Calculated properties

[Ta(C₂F₃O₂)(OH)₄(H₂O)] in water, distorted octahedral, singlet, ligand bound by 1 carboxyl O; ligand, in any protonation state: trifluoroacetate by ωB97M-V/SMD//B3LYP-D4 with no outer waters → intrinsic atomic orbital charge on Ta 2.00 e, intrinsic atomic orbital charge on the trifluoroacetate ligand -0.66 e, mean intrinsic atomic orbital charge per hydroxide ligand -0.36 e, intrinsic atomic orbital charge on the water ligand 0.12 e, intrinsic atomic orbital charge on the most positive H 0.434 e
[TaF₅(H₂O)₂] in water, capped octahedral, singlet by ωB97M-V/SMD//B3LYP-D4 with no outer waters → intrinsic atomic orbital charge on Ta 2.25 e, mean intrinsic atomic orbital charge per F ligand -0.53 e, mean intrinsic atomic orbital charge per water ligand 0.21 e, intrinsic atomic orbital charge on the most positive H 0.448 e